First-principles data

BaSr<sub>2</sub>Ti<sub>3</sub>O<sub>9</sub> in P4/mmm, No. 123, +3% uniaxial deformation along [110]
functional: LDA
conduction-band effective mass: 0.53 mₑ

WMoS<sub>2</sub>Se<sub>2</sub> in P-3m1, No. 164
functional: GFN1-xTB (tight binding)
remark: doubtful: it relaxed to a cell whose proportions differ from the given one's by over 8%
conduction-band effective mass: 0.99 mₑ

Ga<sub>2</sub>AlBN<sub>4</sub> in Cm, No. 8
functional: r²SCAN+rVV10
conduction-band effective mass: 0.30 mₑ

TiSnS<sub>2</sub>Se<sub>2</sub> in P3m1, No. 156, using the HfSnS<sub>2</sub>Se<sub>2</sub> cell parameters
functional: PBE
remark: doubtful
conduction-band effective mass: 0.75 mₑ

Sc2InAl2N5 in I4/mmm, -2% uniaxial strain along [001]
functional: r²SCAN
conduction-band effective mass: 0.35 mₑ

Ta3NbO10 in Pm, -2.4% biaxial strain in the (001) plane
functional: PBE
conduction-band effective mass: 0.60 mₑ

ZrSnSSe3 in P3m1, +1.2% biaxial strain in the (0001) plane
functional: r²SCAN+D3(BJ)
conduction-band effective mass: 0.45 mₑ

Zn<sub>2</sub>As<sub>2</sub>O<sub>7</sub> in C2/m, No. 12, -1% biaxial strain parallel to (010)
functional: r²SCAN
conduction-band effective mass: 0.31 mₑ